Simulation summary

HISS run on interstitial O near the a-ZrO2/a-Al2O3 interface, d = 4.9 Å from interface 1 into a-Al2O3, first shell: 2 Al / 1 O (charge +2), 4 Al (charge -2) (remark: one site in one model; the glass itself may hold the carrier; not converged with the cell's size; the same calculation in HSE06 missed its lab check) finished: transition level above valence band of amorphous ZrO2 (+2/+1) = 0.65 eV